r2SCAN+rVV10 predicts that LiHgI (Cmcm) has a Hg quadrupolar coupling constant C$_{Q}$ (absolute value) of 117 MHz and a position of the highest-frequency peak in the mercury NQR spectrum of 65.8 MHz.
r2SCAN meta-GGA gives HfAu2Zn3 (P6/mmm) a main component V$_{zz}$ of the EFG tensor at Hf of 22.5 ×10²¹ V/m², a Hf quadrupolar coupling constant C$_{Q}$ (absolute value) of 1835 MHz, a position of the highest-frequency peak in the hafnium NQR spectrum of 393 MHz, a main component V$_{zz}$ of the EFG tensor at Au of -9.64 ×10²¹ V/m² and an EFG asymmetry parameter η at the Au site of 0.00.
r2SCAN meta-GGA predicts that half-Heusler VCoSb has a first (lowest) plasmon energy of 17.48 eV.
r2SCAN+rVV10 shifted to the HSE06 gap gives CuAmCl$_{6}$ (#12) a direct-transition absorption coefficient α(589 nm) of 9.2 per μm.